{"formula": "La6SbBi5", "sg": "C2/m", "case": "(010) surface, 6.9 Å film", "xc": "DFT-r2SCAN", "remark": "doubtful", "mean density of states in a window of roughly ±0.2 eV centred on EF [states/eV per atom]": 0.447}